Q: What does r2SCAN give for Th$_{2}$N$_{2}$H in P-3m1, trigonal?
A: The calculated electronic band gap is 0.00 eV.

Task: estimate the HSE06 result for BaSrTiO$_{4}$ in P4/nmm, tetragonal.
Answer: calculated electronic band gap 3.47 eV

Q: What does HSE06 give for Cs$_{2}$Ba$_{3}$W$_{3}$Re$_{2}$O$_{20}$ in I4$_{1}$/a, tetragonal?
A: The calculated electronic band gap is 4.80 eV.

Q: What does r2SCAN give for Ir2Pt2Cu in P-3m1?
A: The calculated electronic band gap is 0.00 eV.

Task: estimate the HSE06 result for Ag$_{3}$AsS$_{4}$ in Pmn2$_{1}$, orthorhombic.
Answer: calculated electronic band gap 1.57 eV

Q: What does r2SCAN give for K2Li2NbAlAs4 in C222?
A: The calculated electronic band gap is 0.08 eV.

Task: estimate the HSE06 result for GaAl$_{2}$P$_{3}$ in Cmc2$_{1}$, orthorhombic.
Answer: calculated electronic band gap 2.45 eV

Task: estimate the r2SCAN result for cubic perovskite RbCaF$_{3}$.
Answer: calculated electronic band gap 7.44 eV
Measurements on it find a band gap of 10.9 eV.

Q: What does r2SCAN give for In$_{2}$VO$_{4}$(AsO$_{4}$) in Pmma, orthorhombic?
A: The calculated electronic band gap is 3.01 eV.

Q: What does HSE06 give for Sr$_{2}$CaSiO$_{5}$ in P4/ncc, tetragonal?
A: The calculated electronic band gap is 5.48 eV.

Q: What does HSE06 give for Na$_{8}$La$_{10}$N$_{2}$S$_{17}$ in Cm, monoclinic?
A: The calculated electronic band gap is 1.84 eV.

Q: What does DD-r2SCANH with spin-orbit coupling give for Al2Ga2Re3Si4Tc in P4mm?
A: The calculated electronic band gap is 0.69 eV.